YPb2BiO6 [No. 225] by DFT (PBE) (remark: without LO-TO splitting) -> top optical phonon 719 cm-1
YAl7N8 [No. 156] by DFT (PBE) (remark: doubtful) -> mean electron mass 0.45 m_e
ordered InP0.5As0.5 [No. 160], (0001) in-plane biaxial strain of +1.2% by PET-OMAD-S (machine-learned potential) -> volume 27.3 Å³/atom
Be3P2 (beryllium phosphide) [No. 206] by DFT (PBEsol) -> energy of formation -0.25 eV/atom
ordered HgS0.25Se0.75 [No. 8], lattice fixed to that of Cd4SSe3 by DFT (PBE) -> mean distance to the nearest neighbour 2.631 Å, mean distance from the Hg site to its 4 nearest neighbours 2.658 Å
GeSi2O6 [No. 21], (100) in-plane biaxial strain of -1% by DFT (PBEsol) -> volume 14.5 Å³/atom
InScAl2O6 [No. 14], (001) in-plane biaxial strain of +1% by DFT (PBE) -> calculated band gap 1.81 eV
GeSb2S4 [No. 119] by DFT (PBEsol) -> density 4.688 g/cm³, mean distance to the nearest neighbour 2.683 Å, lattice constant a 5.421 Å, lattice constant c 10.71 Å, mean distance from the S site to its first shell of neighbours 2.704 Å